r²SCAN on HSE06 geometries run on 3C-gallium monophosphide, point defect Ta_{Ga}, charge 0, spin 1, about Td symmetry, nucleus: P with 3 Ga at 2.37 Å and 1 Ta at 2.42 Å, 2.42 Å from the atom with the most spin, mean of 4 alike (remark: the isotropic part lacks core polarization) finished: A_iso(³¹P) = -47.1 MHz, ³¹P anisotropic hyperfine coupling constant b (A∥ = a + 2b) = -1.29 MHz
PBEsol on HSE06 geometries run on cubic indium monophosphide (space group F-43m), point defect Mn_{In}, charge -1, spin 5/2, about Td symmetry, nucleus: P with 4 In at 2.55 to 2.57 Å, 4.89 Å from the atom with the most spin, mean of 12 alike (remark: the isotropic part lacks core polarization; in a test radical the isotropic part was over 25% off the all-electron value) finished: A_iso(³¹P) = 0.89 MHz, ³¹P anisotropic hyperfine coupling constant b (A∥ = a + 2b) = 0.25 MHz